Q: What does HSE06 give for Ga2GeO5 (#58) (at 5 GPa)?
A: The calculated band gap is 4.6 eV.

Task: estimate the PBEsol result for CoCu2GeTe4 (#121) (remark: not the ground state).
Answer: mean atomic volume 25 Å^3/atom

Task: estimate the HLE16 result for Zn4HgCdO6 (#156).
Answer: calculated minimum vertical band gap 0.548 eV

Q: What does evGW@r2SCAN give for Ba3SrTaNbO9 (P3m1) (+3% biaxial strain in the (0001) plane, other dimensions held)?
A: The calculated band gap is 5.4 eV.

Q: What does PBEsol give for ordered In0.25Al0.75Sb0.25As0.75 (#156) (+2% biaxial strain in (0001), no Poisson relaxation) (remark: doubtful: the gap is so narrow that the bands may be inverted)?
A: The electron effective mass is 0.06 m_e.

Task: estimate the PET-OMAD-S (machine-learned potential) result for AgLuS2 (#109) (at 3 GPa).
Answer: mean atomic volume 19 Å^3/atom

In experiments on Ti (Im-3m), the band gap is 0 eV (β (bcc), metallic, no gap).
Task: estimate the r2SCAN result for bcc titanium.
Answer: calculated band gap 0.0 eV

Task: estimate the HSE06 result for Cs3TaSe4 (I-42m) (at 1.5 GPa).
Answer: calculated band gap 3.1 eV

Q: What does HSE06 give for Ni3Pd3Pt2 (#47)?
A: The calculated band gap is 0.0 eV.

Q: What does LDA give for BiIn2Ni3 (#194)?
A: The calculated band gap is 0.0 eV.

Task: estimate the PBEsol result for HfTi2Se6 (C2/m) (-0.8% biaxial strain in the (001) plane).
Answer: calculated band gap 0.0 eV

Q: What does r2SCAN give for W2ZnLa2Pb2O12 (#148)?
A: The E_f is -2.5 eV atom⁻¹.